Calculated properties

Task: estimate the r²SCAN+U result for wakefieldite (yttrium vanadate) (temperature: 600).
Answer: κph ∥ c (600 K, BTE, r2SCAN with Hubbard U) 5.74 W/mK